Computed values

formula & symmetry & case & theory & remark & result \\
\hline
tetragonal Ta$_4$N$_3$ & I4/mmm & Ga on the N site, B1-derived structure with ordered vacancies, energetically preferred inequivalent site & DFT-r2SCAN & not checked against measurements; the ideal crystal is unstable in this method & solution energy (against bulk Ga and N2) 6.53 eV \\
orthorhombic TiSi$_2$ & Cmcm & V_Si–Br complex, lowest-energy Si site, Br coordinated by 4 Ti and 8 Si, vacancy formation energy included, Br referenced to Br$_2$ gas and Si to the pure element & PBEsol on rescaled r2SCAN geometries & not checked against measurements & solution energy (without zero-point energy) 2.90 eV; solution energy (with zero-point energy from r2SCAN) 2.92 eV \\